DFT results

compound & system & functional & length of the new Sn-Si bond in the product (shorter of two) [Å] & length of the new Sn-Si bond in the product (longer of two) [Å] \\
\hline
otherwise H-saturated Si(110) & reaction SnCl2(g) → SnCl2* (addition to dangling bonds; the Sn atom bridges the two sites) at two bonded surface atoms (bare Si and bare Si), 1.25 nm² cell & r2SCAN+rVV10 & 2.61 & 2.61 \\